First-principles data

crystal & symmetry & system & method & remark & result \\
\hline
CH2NH(a) → CH2(a) + NH(a), Al3Sc(111), Al/Sc termination & - & - & harmonic transition-state theory on r2SCAN+rVV10//rev-vdW-DF2 & the same calculation in rev-vdW-DF2 missed its lab check on barriers & log10 of the forward rate constant in s⁻¹ at 200 °C 2.5; log10 of the forward rate constant in s⁻¹ at 300 °C 4.4; log10 of the forward rate constant in s⁻¹ at 400 °C 5.8; log10(k_rev/s⁻¹) at 300 °C, per site at unit coverages -6.8; log10 of the reactive sticking probability at 300 °C 0.0 \\
carbon-depositing step CCHC* → CHC* + C* on the (10-11) face of ruthenium & - & - & harmonic transition-state theory on r2SCAN+rVV10//rev-vdW-DF2 & the same calculation in rev-vdW-DF2 missed its lab check on barriers & log10 of the forward rate constant in s⁻¹ at 200 °C 10.1; log10 of the forward rate constant in s⁻¹ at 300 °C 10.7; log10 of the forward rate constant in s⁻¹ at 400 °C 11.1; log10(k_rev/s⁻¹) at 300 °C, per site at unit coverages 1.8 \\
Mo_S in free-standing monolayer 2H-MoS2 & - & - & HSE06 & not checked against measurements & formation energy in the neutral charge state (chemical potentials from bcc Mo and α-S) 4.98 eV; neutral-state formation energy at the Mo-rich chemical potential limit 3.52 eV; neutral-state formation energy at the S-rich chemical potential limit 7.90 eV \\
zinc selenide & - & Hf incorporated on the Zn sublattice & r2SCAN with HSE06 band edges + a polaron self-interaction correction & - & zero-phonon line energy E_ZPL for capture of a hole by the defect with charge +1 1.66 eV; Franck–Condon relaxation energy on hole trapping by the +1 charge state 0.26 eV; average vibrational quantum for hole capture by a center of charge +1 24 meV; lower bound on the Huang–Rhys factor S for hole capture in charge state +1 10.9; crossing-point barrier for nonradiative multiphonon hole capture by the center in charge state +1 1.84 eV; luminescence band width at 300 K for capture of a hole by the defect with charge +1 0.28 eV \\
3-hexyne adsorbed on α-cristobalite SiO2(101) with 2.4 OSiMe3 and 2.4 OH per nm² & - & adsorbed without dissociation, 0.61/nm² & HSE06-D3//r2SCAN+rVV10 & not checked against measurements; distant slab atoms move, so it may depend on the cell's size; one of several forms of this termination; at best metastable, as a reacted form is lower in r2SCAN+rVV10 & adsorption energy (negative if bound) -0.74 eV \\
anatase (titanium dioxide) & - & Cu incorporated on the Ti sublattice, charge +2, spin 5/2, about Cs symmetry, nucleus: O with 3 Ti at 1.91 to 2.01 Å, 3.78 Å from the atom with the most spin, mean of 2 alike & DD-PBE0 on HSE06 geometries & a lower, rearranged state exists & ¹⁷O Fermi contact term -1.76 MHz; oxygen-17 anisotropic hyperfine constant b, defined by A∥ = a + 2b -1.70 MHz; ¹⁷O C_Q -1.16 MHz; local spin population from Voronoi analysis 0.049 electrons \\
SiH2I2 adsorbed on amorphous Si3N4 with 4.3 NH2 and 4.3 NH per nm² & - & coverage 0.86 per nm², intact & RPBE-D3//r2SCAN+rVV10 & not checked against measurements; partly dissociated, with a bond stretched by over 18%; one small patch, and a learned potential made the glass; the surface is metastable, as it has a lower form & adsorption energy (negative if bound) -0.96 eV \\
a-Al2O3 (7.2 OH/nm²) & - & reaction O-H* + HfCp2Cl2 → O-Hf(C5H5)2Cl* + HCl (HfCp2Cl2 = dichlorobis(cyclopentadienyl)hafnium), lateral cell area: 1.11 nm² & r2SCAN+rVV10 & not checked against measurements; one patch of a glass that a learned potential made; the slab has a lower form & final-state energy with products adsorbed, relative to reactants at infinite separation -0.90 eV; reaction energy from the separated reactants to the separated products -0.60 eV; energy required to desorb the gaseous product 0.30 eV \\
outward diffusion of O at the Si-terminated MnP-type RhSi(011) surface & - & axes b < a < c, 1.3 O atoms/nm², from its most stable site 2.15 to 4.3 Å deep to that up to 2.15 Å deep & BEEF-vdW + harmonic transition-state theory on rescaled rev-vdW-DF2 geometries and vibrations & not checked against measurements; a whole plane shifted sideways, so it may depend on the slab's size & log₁₀ k (T = 200 °C, k in s⁻¹) 11.5; log₁₀ k (T = 300 °C, k in s⁻¹) 11.8; log₁₀ k (T = 400 °C, k in s⁻¹) 11.9 \\
zinc-blende GaAs & F-43m & O on As's site, in its lowest form at each charge & DD-r2SCAN & - & charge-state +1 relaxation volume, Fermi level pinned to the valence band edge -13.4 Å3; relaxation volume ΔV_rel of the +1 charge state, Fermi energy at the conduction band edge 4.8 Å3; ∂E^f/∂ε_biax, (001) plane, tensile ε > 0, q = +1, E_F = VBM 72 meV/%; rate of change of the formation energy with uniaxial-stress tensile strain along [110], q = +1, Fermi energy at the valence band edge, lowest value over orientations -2 meV/%; max ∂E_form/∂ε for [110] uniaxial stress, tension positive, maximum taken over orientations, charge state q = +1, ε_F = VBM 72 meV/% \\
InGaZnO4 (amorphous, low density, 5.53 g/cm³) & - & O atom (bonded to 1 In, 1 Ga and 1 Zn; to 2 In, 1 Ga and 1 Zn without the defect; 2.94 Å from the defect) at an O vacancy holding one H (charge +1; as H on metal; the missing O was bonded to 1 In and 2 Ga; nearest metals Ga at 1.7 Å, In at 2.2 Å, Ga at 2.5 Å, Zn at 3.0 Å and Ga at 3.5 Å) & HSE06 on r2SCAN geometries & such values missed their lab check; a learned potential made the glass & ¹⁷O quadrupolar coupling constant C_Q 4.13 MHz \\
electron-induced ion-pair dissociation of gaseous RhF2(NH2) into NH2⁺ and RhF2⁻ & - & - & ωB97M-V//ωB97X-D3(BJ) & not checked against measurements; a ground state's spin is unsure & thermodynamic threshold energy at 0 K 10.39 eV \\
the gas-phase ion-pair formation e⁻ + ZrCp(OH)3 → Zr(OH)3⁺ + Cp⁻ + e⁻ & - & - & PBE0-D3(BJ)//ωB97X-D3(BJ) & not checked against measurements & thermodynamic threshold energy at 0 K 8.45 eV \\
Pca2₁ ZrO2 with Sc on 12.5% and Ta on 12.5% of the cation sites & - & stress-free, one Zr24Sc4Ta4O64 SQS, monodomain, 1 = long axis, 3 = polarization direction with fluorite as the nonpolar reference & r2SCAN+rVV10 & not checked against measurements & elastic stiffness C11 357 GPa; elastic stiffness C22 382 GPa; elastic stiffness C33 371 GPa; elastic stiffness C23 122 GPa; elastic stiffness C13 99 GPa; elastic stiffness C12 136 GPa \\
AlN(10-10) with NH2 on every surface Al and H on every surface N, one per atom & - & reaction N-AlMe(OiPr)* + H → N-AlMe* + iPrOH (ligand's removal by a hydrogen atom; following N-H* + AlMe2(OiPr) → N-AlMe(OiPr)* + CH4; the grafted Al is bonded to one N and one NH2 of the surface), 0.93 nm² slab cell & transition-state theory on r2SCAN+rVV10 & not checked against measurements; the products lie above the transition state & log10 of the number of barrier crossings per second per free site from the gas at 1 Torr, 100 °C -1.1; log10 of the number of barrier crossings per second per free site from the gas at 1 Torr, 200 °C 0.1; log10 of the number of barrier crossings per second per free site from the gas at 1 Torr, 300 °C 0.9; log10 of the number of barrier crossings per second per free site from the gas at 1 Torr, 400 °C 1.4; base-10 logarithm of the rate constant (s⁻¹) at 100 °C, with the adsorbed state as the initial state 3.7; base-10 logarithm of the rate constant (s⁻¹) at 200 °C, with the adsorbed state as the initial state 5.6 \\
gaseous CClBrI2 & - & name: bromochlorodiiodomethane & ωB97M-V//ωB97X-D3(BJ) & - & IE_v 9.35 eV \\
oxygen vacancy with incorporated nitrogen near the interface between amorphous HfO2 and the amorphous In3GaZn2O8 beneath it & - & at a depth of 0.5 Å in amorphous In3GaZn2O8 from interface 1 & TASK & one site in one model; the glass itself may hold the carrier; includes a wider rearrangement of the stack; the same calculation in HSE06 missed its lab check & +3/0 trap level above the valence band edge of amorphous In3GaZn2O8 0.74 eV; 0/-1 trap level above the valence band edge of amorphous In3GaZn2O8 0.91 eV \\
CNH* on Al/Ni-terminated NiAl(110) precovered with 6.4 CN/nm² & - & simulation cell of 0.94 nm² in the surface plane & rev-vdW-DF2 & this method missed its lab check on clean surfaces; the layer rearranges into a higher form than its reference, and a lower one may exist & formation energy (gas-phase references: CH4, NH3, H2) 2.69 eV; adsorption energy penalty vs. the clean surface (positive = weaker binding) 0.66 eV \\
gas-phase reaction SiH3N(CH3)2 → SiH2N(CH3)2 + H & - & - & ωB97M(2)//PBE0-D3(BJ) & not checked against measurements & ΔH_rxn at 298 K 374.4 kJ mol⁻¹ \\
gaseous GaCl2(OSiMe3) & - & - & PBE0-D3(BJ) & - & dipole moment of the molecule, μ 1.76 D; HOMO level -8.32 eV; computed ε_LUMO − ε_HOMO 6.70 eV; vibrational zero-point energy 309.8 kJ mol⁻¹; S°(298 K) 484 J/(mol K); harmonic frequency of the mode with the highest IR intensity 974 cm^-1 \\
gas-phase elimination of atomic oxygen from PO2Cl⁺ yielding POCl⁺ & - & - & ωB97M-V//ωB97X-D3(BJ) & not checked against measurements & energy of dissociation at 0 K 3.77 eV \\
a-HfO2 (6.7 OH/nm²) & - & reaction Hf(NEtMe)4 → HfC12H32N4(H)* (in which the surface's O-H bond parts, with what it took from the surface in brackets; Hf(NEtMe)4 = tetrakis(ethylmethylamido)hafnium) at a full inhibitor layer of trimethoxy(propyl)silane (bound by Si(nPr)(OMe)3 + H* → SiC5H13O2* + CH4O; 2.5 per nm²), A = 1.19 nm², P = 10 Pa & transition-state theory on ωB97M-V//r2SCAN+rVV10 & not checked against measurements; an unconfirmed saddle; one patch of a glass that a learned potential made; other bonds change too; the product can fall back, so it assumes a further step that takes 1 s; with estimated vibrations & log10 of the site-normalised net rate (s⁻¹) at 150 °C, parallel reactions not considered -20.4; log10 of the site-normalised net rate (s⁻¹) at 250 °C, parallel reactions not considered -20.1; log10 of the site-normalised net rate (s⁻¹) at 350 °C, parallel reactions not considered -20.1 \\
interstitial hydrogen in amorphous indium gallium zinc oxide (In:Ga:Zn = 2:2:1) & - & - & r2SCAN & a learned potential made the glass; not checked against measurements; the RPA puts such levels lower in energy & (+1/-1) transition level standard deviation over samples (most stable site per charge, only hydride configurations in the -1 state) 0.11 eV \\
CF3CO on the (111) surface of rhodium precovered with 4.0 nitrogen atoms per nm² & - & simulation cell of 1.01 nm² in the surface plane & r2SCAN+rVV10//rev-vdW-DF2 & the same calculation in rev-vdW-DF2 missed its lab check on clean surfaces; the slab's lower magnetic state isn't used & formation energy w.r.t. H2O(g) + CH4(g) + HF(g) + H2(g) 3.95 eV; adsorption energy penalty vs. the clean surface (positive = weaker binding) 0.26 eV \\
pre-reaction complex of the gas-phase protolysis WF6 + HN(CH3)2 → W(N(CH3)2)F5 + HF & - & singlet spin state & ωB97X-D3(BJ) & - & r_H–F (bond formed during the reaction) 2.23 angstrom; Mayer bond order (MBO) of the H–F bond created during the reaction 0.00 \\
individual Mo adatom on Cu(111) at +1.5% (tensile) in-plane biaxial strain & - & - & r2SCAN+rVV10 & this method missed its lab check on metal adatoms & E_b of the adatom relative to the free atom (negative = bound) -2.532 eV \\
bare cubic TaN(100), distorted & - & surface Ta atom (bonded to 5 N, and to In of the adsorbate; 0.6 Å below the adsorbate-free surface's top heavy atom) beside reacted InMe3 (split into CH3In (on Ta) and 2 × CH3 (on Ta)), coverage 0.65 per nm² & RPBE ΔSCF on r2SCAN+rVV10 geometries & its lab check passed, but had no case like this; the thin slab distorts; the surface is metastable, as it has a lower form; the slab is probably too thin, so it may be 0.4 eV off; other products may be lower & ΔE_B(Ta 4f7/2) relative to the substrate line -0.28 eV \\
a free-standing (110) film of 12 cation layers cut from rock salt (Fm-3m) ZnO & - & bare & r2SCAN on r2SCAN+rVV10 geometries & not checked against measurements & specific surface energy (mean of both faces) 1.76 J/m^2; total energy with respect to the bulk wurtzite structure (space group P63mc) 437.7 meV per cation; energy of the crystal that it was cut from relative to the bulk wurtzite (P63mc) phase 203.3 meV per cation; unsigned vacuum potential jump ΔV_vac between opposite faces 0.00 eV \\
silicon & - & substitutional Y atom, charge +1, atom: Y with 8 Si at 2.69 to 3.34 Å, part of the defect & HSE06 ΔSCF on r2SCAN geometries & such values missed their lab check, which had only other elements; one k-point can split like atoms by about 0.3 eV & Y 3d binding energy minus that of yttrium substituting for silicon in charge state -1 0.50 eV \\
polar o-HfO2 (Pca2_1) with a cation sublattice that is 12.5% Mo and 6.25% vacant, the vacancies compensating the Mo & - & stress-free, one Hf26Mo4O64 SQS, monodomain, 1 = long axis, 3 = polarization direction with fluorite as the nonpolar reference & HSE06 & not checked against measurements & elastic stiffness C11 199 GPa; elastic stiffness C22 318 GPa; elastic stiffness C33 329 GPa; elastic stiffness C23 108 GPa; elastic stiffness C13 56 GPa; elastic stiffness C12 88 GPa \\
β-Ga2O3:Ce (C2/m, [Ce] = 9.5×10²⁰ cm⁻³, on 2.5% of Ga sites) & - & r2SCAN cell dimensions of the dopant-free crystal, periodic neutral dopants on 6-coordinate sites with O ligands, spin-orbit effects excluded & r2SCAN & the same calculation in HSE06 missed its lab check; dopant states pin the Fermi level, so the carrier count is an estimate & computed doping-induced change in the separation of the host-like conduction and valence band edges 0.108 eV \\
gaseous Mo(OEt)4 & - & - & PBE0-D3(BJ) & - & E(BS singlet) − E(triplet) 28.7 kJ mol⁻¹ \\